Calculated properties

Q: What does scalar-relativistic r2SCAN give for the isolated neutral Ar–Xe diatomic system (lowest electronic state found)?
A: The energy spacing of the two most stable electronic configurations identified at an interatomic distance of 0.35 Å is 0.65 eV, the energy spacing of the two most stable electronic configurations identified at an interatomic distance of 0.45 Å is 0.66 eV, the energy spacing of the two most stable electronic configurations identified at an interatomic distance of 0.5 Å is 0.45 eV, the energy spacing of the two most stable electronic configurations identified at an interatomic distance of 0.8 Å is 0.02 eV, the energy spacing of the two most stable electronic configurations identified at an interatomic distance of 0.9 Å is 0.79 eV and the energy spacing of the two most stable electronic configurations identified at an interatomic distance of 1 Å is 0.69 eV.

Task: estimate the scalar-relativistic r2SCAN result for the isolated neutral Br–Nb diatomic system (lowest electronic state found).
Answer: energy spacing of the two most stable electronic configurations identified at an interatomic distance of 1 Å 0.21 eV, energy spacing of the two most stable electronic configurations identified at an interatomic distance of 1.1 Å 0.45 eV, energy spacing of the two most stable electronic configurations identified at an interatomic distance of 1.2 Å 0.17 eV, energy spacing of the two most stable electronic configurations identified at an interatomic distance of 1.3 Å 0.36 eV, energy spacing of the two most stable electronic configurations identified at an interatomic distance of 1.4 Å 0.54 eV and energy spacing of the two most stable electronic configurations identified at an interatomic distance of 1.5 Å 0.43 eV

Task: estimate the scalar-relativistic r2SCAN result for the isolated neutral Tc–Cd diatomic system (lowest electronic state found).
Answer: energy spacing of the two most stable electronic configurations identified at an interatomic distance of 2.6 Å 0.25 eV

Q: What does scalar-relativistic r2SCAN give for the isolated neutral Ar–Tc diatomic system (lowest electronic state found)?
A: The energy spacing of the two most stable electronic configurations identified at an interatomic distance of 2.6 Å is 0.14 eV, the energy spacing of the two most stable electronic configurations identified at an interatomic distance of 2.8 Å is 0.14 eV and the energy spacing of the two most stable electronic configurations identified at an interatomic distance of 3 Å is 0.14 eV.